r²SCAN+D3(BJ) predicts that BiSbSeTe₂ (space group Cm) has a shortest Te–neighbor distance in the first coordination shell of 2.974 Å and a largest Te–ligand distance in the first coordination shell of 3.197 Å.
PBEsol gives ScAl5N6 (space group C2/m) an E_form of -1.47 eV/atom.